DFT results

compound & symmetry & case & functional & remark & result \\
\hline
Ge1 Si5 & P3m1 & -0.75% (0001) biaxial strain & GLLB-SC & - & calculated smallest direct gap 2.065 eV \\
ZrTiTa2Ge2 & I4mm & - & r²SCAN & - & lattice constant a 3.834 Å; lattice constant c 14.60 Å; density 9.998 g/cm³; mean distance to the nearest neighbour 2.725 Å; mean distance from Zr to its 5 nearest neighbours 2.759 Å \\
ordered Ga$_{0.5}$Al$_{0.5}$As$_{0.5}$Sb$_{0.5}$ & P3m1 & -3.6% (0001) biaxial strain & PBEsol on HSE06 bands+SOC & doubtful & electron mobility at 300 K (mean over directions) 269.0 cm²/(V s); electron mobility at 300 K (in the strained plane, on average) 235.4 cm²/(V s); electron mobility at 300 K (normal to the strained plane) 336.4 cm²/(V s); hole mobility at 300 K (mean over directions) 1502 cm²/(V s); hole mobility at 300 K (in the strained plane, on average) 2108 cm²/(V s); hole mobility at 300 K (normal to the strained plane) 290.5 cm²/(V s) \\
HfTiVN3 & P3m1 & -1.6% biaxial strain in the (0001) plane & r2SCAN+SOC & - & density of states within about 0.2 eV of the Fermi level 0.474 states/eV per atom; energy relative to the unstrained cell 7.305 meV/atom; mean in-plane stress, positive in tension -7.738 GPa \\
MoGeSi & C2/m & - & SCAN & doubtful: it includes the strain energy of another functional's geometry & formation energy -0.3 eV per atom \\
ScAl2N3 & I-4m2 & -1% uniaxial strain along [001] & SevenNet-0 (machine-learned potential) & - & volume 12 Å³ per atom \\
ordered CaAl$_{3.5}$Ga$_{0.5}$O$_{7}$ & P1 & - & DFT-LDA & - & calculated band gap 3.7 eV \\
Zn4SiGe3N8 & P1 & - & r²SCAN & - & mean electronic relative permittivity 5.298; long-wavelength refractive index (mean over directions) 2.302 \\